Within hybrid DFT (HSE06), O_i in a-In-Ga-Zn-O (In:Ga:Zn = 1:3:6) (at a site where it relaxes in charge state 0 to a peroxide ion, with O–Zn bonds of 1.92, 1.95 and 2.24 Å on one O and 1.98 and 2.10 Å on the other) (remark: a learned potential made the glass; not checked against measurements, and a related check on crystals missed; one site in one model; includes a lasting rearrangement of the glass) is found to have a transition level (0/2-) above E_v of 1.77 eV.

Janus 2H MoSSe monolayer (no substrate) with substitutional Se_Mo was studied in r2SCAN+rVV10 (remark: such values missed their lab check), where its donor level (+/0) above E_v equals 0.10 eV, its donor level (+/0) below E_c equals 1.56 eV, its ε(+1/0) − E_vac equals -5.78 eV, its acceptor level (0/-) above E_v equals 1.21 eV, its acceptor level (0/-) below E_c equals 0.46 eV and its ε(0/-1) − E_vac equals -4.67 eV.

free-standing 2H-MoTe2 monolayer with Ni at the Mo site was studied in hybrid DFT (HSE06) (remark: such values missed their lab check), where its acceptor level (0/-) above E_v equals 0.87 eV, its acceptor level (0/-) below E_c equals 0.70 eV and its ε(0/-1) − E_vac equals -4.35 eV.

The Pt_Mo defect in molybdenite (MoS2) (P6_3/mmc) was studied in hybrid DFT (HSE06) (remark: spin-orbit coupling matters here, and is left out; less sure for a partly filled d or f shell; a charge may not be stable), where its double acceptor level (-/2-) above E_v equals 1.39 eV and its double acceptor level (-/2-) below E_c equals 0.06 eV.